DFT results

## In5AsSb4 (I-4m2)
PET-OMAD-S (machine-learned potential) results
remark: without LO-TO splitting
ω_max(Γ): 195 cm⁻¹

## CrP2 (P63/mmc)
SOGGA11 results
remark: doubtful: the gap is so narrow that the bands may be inverted
conduction-band effective mass: 0.71 mₑ

## HfTiGe2C4 (P3m1)
DFT-PBEsol results
lowest optical phonon frequency at Γ (imaginary shown as negative): 46.05 cm⁻¹

## Nb2CoNi5 (C222)
DFT-r2SCAN results
mean bond length at the Ni site for 12-fold coordination: 2.571 angstrom

## Mg4Zn2Te3S3 (P1)
DFT-r2SCAN results
formation energy: -1.10 eV per atom

## RbGaGeBrCl5 (P1)
DFT (LDA) results
remark: doubtful
hole conductivity effective mass (directional harmonic mean): 2.672 mₑ

## Zr2VAl3 (R-3m), -2.4% uniaxial strain parallel to [0001]
DFT (LDA) results
N(E) within ~0.2 eV of EF: 1.039 states/eV per atom
highest spin moment of any atom: 0.000 μ_B

## ZnB2SiO6 (R-3)
RPA@r2SCAN results
formation energy: -2.53 eV per atom

## BaSrInRh3O8 (R3m)
PBE0-1/3 results
remark: doubtful: the cell and its end members may not have kept one structure
ΔE_mix vs. R3m Sr2InRh3O8 and R3m Ba2InRh3O8: 8.853 meV atom⁻¹

## CoNi2Ga (P4/mmm)
r2SCAN+SOC results
N(E) within ~0.2 eV of EF: 0.586 states/eV per atom
highest spin moment of any atom: 1.777 μ_B
maximum magnitude of the site-projected orbital moment: 0.077 μ_B

## calcium metatantalate (CaTa2O6) (P-31m)
PET-OMAD-S (machine-learned potential) results
lowest optical phonon frequency at Γ (imaginary shown as negative): 27.16 cm⁻¹

## rock salt scandium phosphide (Fm-3m)
BLYP results
N(E) within ~0.4 eV of EF: 0.129 states/eV per atom